Calculations on interstitially incorporated H close to where an amorphous HfO2 film meets a single layer of WSe2 (0.4 Å into the monolayer WSe2 from interface 1, bonded to 1 O at charge +1, bonded to 1 Hf at charge -1) with HSE06+D3(BJ) (remark: one site in one model; this method missed its lab check) yield an isotropic W-183 hyperfine coupling constant of the atom with the largest spin density, charge state 0 of 44.8 MHz.